Within PBEsol, BaSrTi2O6 (P4/mmm) (-1.5% uniaxial strain along [001]) is found to have an a-axis length of 3.956 angstrom, a c of 7.759 angstrom, a crystal density of 5.697 g cm⁻³, a mean nearest-neighbor separation of 2.112 angstrom, a minimum first-shell coordination distance d_min of Ba of 2.797 angstrom and a d_max from Ba to its first coordination shell of 2.817 angstrom. Within PBE, cubic CuRu2P2I2 (F-43m, No. 216) (+1% axial strain in the [111] direction) is found to have an a-axis length of 10.64 angstrom, a crystal density of 6.406 g cm⁻³, a mean nearest-neighbor separation of 2.373 angstrom and a minimum first-shell coordination distance d_min of P of 2.311 angstrom. Within PBE, rhombohedral CaCo9Zn2 (R-3m, No. 166) is found to have an a-axis length of 4.854 angstrom and a c of 23.11 angstrom. Within PBE, orthorhombic sodium cobalt oxide (NaCoO2) (Pmmn, No. 59) (-1% axial strain in the [001] direction) is found to have an a-axis length of 2.851 angstrom, a b of 4.839 angstrom, a c of 6.168 angstrom, a crystal density of 4.446 g cm⁻³, a mean nearest-neighbor separation of 1.991 angstrom and a minimum first-shell coordination distance d_min of Co of 1.881 angstrom.